Computed values

Si(100)-(2×1) slab fully H-capped at the dimers, one H per dimer atom, etch step (*Si)2(*SiH)SiH + Cl2(g) → (*Si)2SiHCl + *SiHCl (Cl2 breaking the Si-Si dimer bond), A = 1.18 nm² per surface cell
functional: HSE06-D3(BJ)//r2SCAN+rVV10 with a CCSD(T) cluster correction
remark: not checked against measurements
adsorption energy before reaction (negative if bound): -0.20 eV
reaction energy (from the separated reactants to the product): -3.52 eV

wurtzite CdS [P63mc], La on Cd's site, in the growth that favours it most, with chemical potentials relative to the elements of -3.97 eV for La and 0 eV for Cd
functional: r2SCAN+rVV10 with HSE06 band edges
remark: not checked against measurements
formation energy with Fermi level at valence band top (charge +1): -0.51 eV
formation energy with Fermi level in mid gap: 0.60 eV

bilayer H-MoTe2 with 3R-type AbA BcB stacking, anion sites in capitals, lowest plane first, at a biaxial strain of +2%
functional: r2SCAN+rVV10
remark: not checked against measurements
computed band gap: 0.77 eV

scission of SiF2I2* into SiF2I* and I* on Si-terminated MnP-type RhSi(011) (cell axes ordered b < a < c)
functional: harmonic transition-state theory on optB88-vdW//rev-vdW-DF2
remark: the same calculation in rev-vdW-DF2 missed its lab check on barriers
log10 of the forward rate constant in s⁻¹ (200 °C): 11.8
log10 of the forward rate constant in s⁻¹ (300 °C): 12.0
log10 of the forward rate constant in s⁻¹ (400 °C): 12.2
log10 of the backward rate constant in s⁻¹ (300 °C, per site at unit coverages): -1.0
log10 of the reaction probability per collision from the gas (300 °C): 0.0

vacant O site near the boundary between Al2O3 and GaN(0001), a-Al2O3/GaN(000-1) N-face, interface 2, 2.9 Å into the a-Al2O3, site bonded to 3 Al, EF = E_VBM(GaN), O2 molecule reference
functional: HISS
remark: one site in one model; not checked against measurements
formation energy (charge +1): 4.46 eV
formation energy (charge 0): 6.20 eV

B4 zinc oxide, B atom occupying a Zn lattice site, q = +1, defect density 1×10²⁰ cm⁻³, without phonon-carrier scattering, orientational average
functional: r2SCAN + T-matrix and Boltzmann transport
remark: this method missed its lab check on dopants that give free carriers; the defect's scattering is probably a little low
lattice thermal conductivity at 300 K (free paths limited by boundaries to 20 nm): 9.15 W/(m K)
lattice thermal conductivity at 300 K (free paths limited by boundaries to 100 nm): 16.7 W/(m K)
lattice thermal conductivity at 300 K (free paths limited by boundaries to 1000 nm): 26.4 W/(m K)

gas-phase dissociative ionization e⁻ + SiHMe(OEt) → SiMe(OEt) + H⁺ + 2 e⁻
functional: ωB97M-V//ωB97X-D3(BJ)
remark: not checked against measurements
thermochemical threshold energy at 0 K: 15.58 eV

thermal ALD of Ru on Ru(10-15) from Ru(acac)2(CO)2, then O2, doses: 10 Pa for 2 s then 100 Pa for 10 s, with 5 s purges, acac: acetylacetonate
functional: a mean-field microkinetic model on rev-vdW-DF2 (worse than guessing on published processes)
remark: this model missed its lab check; every site acts as a step edge in the model; the precursor already loosens a ligand as it lands; the model has no sink for the precursor's carbon, so any that stays limits growth; saturation is unsure, as dense layers rebuild the surface; rests on which adsorbates are assumed to crowd each other; the precursor may go on decomposing, so the real window may end far lower; the film may be impure; near this end, a gap in growth may be false, as a full layer can jam in the model
lowest temperature of the ALD window (scanned from 50 to 400 °C): 200 °C